crystal	symmetry	system	method	result
Sr2GaVO6	Fm-3m	-	CHGNet 0.3.0 (machine-learned potential)	lowest Γ-point phonon frequency excluding acoustic modes (imaginary reported as negative) -103.2 1/cm
wurtzite AlP	P63mc	-	LDA	cell volume per atom 20.0 Å³ per atom
BPO4	I222	+3% uniaxial strain along [100]	revPBE+D3(BJ)	calculated VBM–CBM gap 5.81 eV
ordered Mg0.5Zn0.5O	R3m	(0001)-plane biaxial strain: -0.8%	PBE+D3	cell volume per atom 12.2 Å³ per atom